cyclo[CCCHCHCHCH] adsorbed on Ru(10-11)
functional: RPBE//rev-vdW-DF2
remark: the same calculation in rev-vdW-DF2 missed its lab check
formation energy relative to CH₄(g) and H₂(g): 6.99 eV